Formula, System, Method, Remark, "E_t − E_v (+1/0), 4H-SiC [eV]"
interstitial H near the interface of nitrided SiO2 on 4H-SiC(11-20), "amorphous SiO₂ layer, 3.8 Å away from interface 2, bonded to 1 nitrogen when the charge is +1 and to 1 silicon when it is -1", TASK, one site in one model; one charge is only metastable; its depth differs with its charge; the same calculation in HSE06 missed its lab check, 3.36